First-principles data

formula; system; theory; remark; E(adsorbed products) − E(separated reactants) [eV]
HfO2 (amorphous, 6.7 surface F per nm²); "reaction MoO2Cl2 → MoO2Cl* + Cl* at a full inhibitor layer of (dimethylamino)trimethylsilane (bound by SiMe3(NMe2) + F* → C2H6N* + SiC3H9F; 2.5 per nm²), in-plane cell area 1.19 nm²"; rev-vdW-DF2//r²SCAN+rVV10; "not checked against measurements; one patch of a glass that a learned potential made; the slab has a lower form"; -0.83